DFT results

Calculations on a V_O–H pair near the orthorhombic Hf₀.₅Zr₀.₅O₂(100)/amorphous SiO₂ heterointerface (3.0 Å into the orthorhombic Hf0.5Zr0.5O2 from interface 1) with r²SCAN (remark: one site in one model; a nearby site is lower; a lower state of another sort isn't counted; not checked against measurements) yield a binding energy (positive if bound) relative to interstitial H 6.2 Å into the orthorhombic Hf0.5Zr0.5O2 (Fermi level at mid-gap of orthorhombic Hf0.5Zr0.5O2) of 0.57 eV.